Compound; Case; Method; Mean Bader net atomic charge on strontium [e]; Mean Bader net atomic charge on hafnium [e]; Mean Bader net atomic charge on zirconium [e]; Mean Bader net atomic charge on oxygen [e]
strontium-doped Hf0.5Zr0.5O2 in the polar Pca2_1 phase, Sr on 6.25% of cation sites with compensating V_O on 3.12% of O sites; (001) growth plane, +2% biaxial strain, disorder represented by a single quasi-random Hf15Zr15Sr2O62 supercell; r²SCAN+rVV10; 1.60; 2.72; 2.68; -1.36